Calculated properties

W2Mo2CrN5 (space group P3m1), +1.5% uniaxial strain along [0001], other dimensions held by TPSS => computed band-gap energy 0.00 eV
dry ice (CO$_{2}$), under 6 GPa by GW (G0W0@PBE) => computed band-gap energy 10.68 eV
Mg$_{2}$Ge$_{3}$ (space group C2/m) by HSE12s => computed band-gap energy 0.00 eV
LaNiAl (space group C2/m), [010], [100] shear strain component = +1.12% by HISS+SOC => computed band-gap energy 0.00 eV [experiment: unstrained LaNiAl (phase not stated): band gap = 0 eV (a metal, no gap)]
Ba$_{3}$V$_{2}$O$_{8}$ (space group R$\bar{3}$m) by HSE12s => computed band-gap energy 5.74 eV [experiment: optical gap = 4.0 eV (rhombohedral, fundamental absorption boundary, optical absorption)]
Sr$_{3}$PbO$_{4}$ (space group Pm$\bar{3}$m) by PBEsol+U => computed band-gap energy 1.49 eV
Ta$_{3}$C$_{4}$ (space group Immm) by r2SCAN => computed band-gap energy 0.00 eV
In$_{2}$Al$_{3}$As$_{4}$Sb (space group I$\bar{4}$m2) by vdW-DF-cx => computed band-gap energy 0.74 eV
Sr$_{2}$LuInTe$_{4}$ (space group P2/m), under 1 GPa by HSE06 => computed band-gap energy 0.25 eV
Hf$_{2}$FeCo$_{3}$ (space group P6$_{3}$/mmc) by r2SCAN => computed band-gap energy 0.00 eV
K$_{7}$Au$_{5}$Sb$_{4}$O$_{16}$ (space group P2), using the K$_{7}$Ag$_{5}$Sb$_{4}$O$_{16}$ cell parameters by r2SCANh => computed band-gap energy 2.02 eV
CsPbI$_{3}$ (space group Cmcm) by HSE06@PBE => computed band-gap energy 2.99 eV
Cd$_{2}$InSbO$_{6}$ (space group R3), uniaxially strained by +2.25% along [0001], zero transverse strain by sX-LDA => computed band-gap energy 2.07 eV
cinnabar-type HgSe by r2SCAN+D3(BJ) (remark: doubtful) => computed band-gap energy 1.05 eV [experiment: HgSe (F-43m): band gap = 0.0 eV (zero-gap material)]
ZrTiSe$_{2}$H$_{2}$Br$_{2}$ (space group R3m), under biaxial strain of -0.75% in the (0001) plane by TASK => computed band-gap energy 1.64 eV
Y6Ag4AlGa (space group C2/m), +1.6% biaxial strain in the (010) plane by HSE06 => computed band-gap energy 0.00 eV